DFT results

amorphous InGaZnO4 (a-InGaZnO4), O atom (bonded to 3 In and 1 Ga; 3.48 Å from the defect) at an O vacancy (charge 0; the missing O was bonded to 1 In, 1 Ga and 1 Zn; nearest metals Zn at 1.7 Å, Ga at 1.7 Å, In at 2.5 Å, Ga at 2.6 Å and In at 2.9 Å)
functional: HSE06 on r2SCAN geometries
remark: such values missed their lab check; a learned potential made the glass; includes a lasting rearrangement of the glass; the sign means little, as η is near 1
NQCC C_Q for ¹⁷O: -2.50 MHz